DFT results

Crystal & Space group & Theory & Result \\
\hline
V$_{2}$MoS$_{2}$Se$_{4}$ & P3m1 & rVV10 & density of states within about 0.2 eV of the Fermi energy 0.180 states/eV per atom; spin polarization ratio near the Fermi energy -35.21 %; highest spin magnetic moment among all atomic sites 0.931 μB \\
Zn$_{2}$PSb$_{3}$ & Cmc2$_{1}$ & DFT (r2SCAN) & volume 27.4 Å³ per atom \\